## methyl-functionalized amorphous SiO2 (model of SiOCH) with 2.8 Si-CH3/nm² and 1.4 OH/nm², reaction O-H* + Ru(EtCp)2 → O-Ru(EtCp)* + EtCpH (Ru(EtCp)2 = bis(ethylcyclopentadienyl)ruthenium) at a full inhibitor layer of hexamethyldisilazane (bound by SiMe3(NHSiMe3) + H* → SiC3H9* + SiC3H11N; 0.7 per nm²), 1.45 nm² surface unit cell, gas-phase pressure of 10 Pa
transition-state theory on HSE06-D3(BJ)//r²SCAN+rVV10 results
remark: not checked against measurements; one patch of a glass that a learned potential made; the slab may have a lower form; with estimated vibrations
log10 of the site-normalized net reaction rate in s⁻¹ at 150 °C, with competing channels neglected: -25.4
log10 of the site-normalized net reaction rate in s⁻¹ at 250 °C, with competing channels neglected: -19.8
log10 of the site-normalized net reaction rate in s⁻¹ at 350 °C, with competing channels neglected: -16.1